Calculated properties

SevenNet-l3i5+D3(BJ) (machine-learned potential) run on γ-GaSe, +2% uniaxial strain along [1-100], other dimensions held finished: E_strain = 2.479 meV/atom, uniaxial normal stress (compression negative) = 1.581 GPa